Crystal  Space group  Case  experimental value  Functional  Remark  Result
Ru6ZnSi5  C2/m  Pb substituting for Si (site 1 of 3), 1 in 10  -  DFT-PBEsol  -  substitution energy 3.87 eV
ordered In0.25Ga0.75P0.75As0.25  Amm2  -  -  hybrid DFT (HSE06)  -  computed widest gap near the Fermi level 1.719 eV; computed gap between filled and empty levels 1.719 eV
AuTe2Cl  Cm  (010) surface, 6.0 Å film  -  DFT (r2SCAN)  -  work function 5.46 eV
SrAg2GaSi  I4mm  (100) surface, 8.9 Å film  -  rev-vdW-DF2  -  work function 3.77 eV
SnS2  R-3m  sheet, 1 layer  SnS2 (P-3m1): ionisation energy = 6.44 eV (single crystal, 300 K, slight surface contamination, possible band bending, XPS)  PBEsol+D3(BJ)  -  ionization potential 6.78 eV
Sr2YScAg2S2Se4  C2/m  -  -  DFT (r2SCAN)  -  density 5.243 g/cm³; mean distance to the nearest neighbour 2.668 Å; lattice constant a 13.56 Å; lattice constant b 4.110 Å; lattice constant c 10.28 Å; β of the conventional cell 90.45 °
K2NaBi  P63/mmc  -  -  PET-OMAD-S (machine-learned potential)  -  elastic constant C44 7.14 GPa; Poisson's ratio (Hill average) 0.225; longitudinal speed of sound in a polycrystal 2.696 km/s; transverse speed of sound in a polycrystal 1.606 km/s; elastic Debye temperature 156.6 K
Y4RhNi  C2/c  -  -  SOGGA  -  density of states within about 0.4 eV of the Fermi level 1.074 states/eV per atom
ordered W0.5Mo0.5SSe  Pmc21  free-standing 2D crystal, 1 layer  -  HSE06+D3(BJ)  -  ionization potential 5.88 eV
Nb2PtSi2  C2/m  Co_Pt, 1 in 6  -  DFT (r2SCAN)  -  density of states within about 0.4 eV of the Fermi level 0.399 states/eV per atom
BaLa5Sb6  C2/m  (010) surface, 20.8 Å film  -  HSEsol  doubtful: the cells may differ in a second way, such as a distortion that only some of them made, so their differences needn't come from the stated change  work function 3.53 eV
V4Pd5  -  slab model of the (001) surface, about 7 Å thick, with Ni for the outermost Pd  -  DFT (r2SCAN)  -  computed band gap 0.00 eV
Ca2MgSe3  Immm  (100) surface, 6.1 Å film  -  hybrid DFT (HSE06)  -  computed band gap 1.18 eV
vanadium(IV) oxide  Cmcm  (110) surface, 14.0 Å film  bulk VO2 (phase not stated): band gap = 0.6 eV (approximate value)  DFT-PBEsol  -  computed band gap 0.00 eV
Fe3Pt2Pd  P2/m  -  -  PET-OMat-S (machine-learned potential)  -  shear modulus (Hill average) 133.4 GPa; Young's modulus (Hill average) 324.8 GPa; Poisson's ratio (Hill average) 0.217; longitudinal speed of sound in a polycrystal 5.104 km/s; transverse speed of sound in a polycrystal 3.067 km/s; elastic Debye temperature 430.0 K
barium hydride nitride  P-3m1  (11-20) surface, 9.6 Å film  -  DFT-PBEsol  -  electron affinity 1.19 eV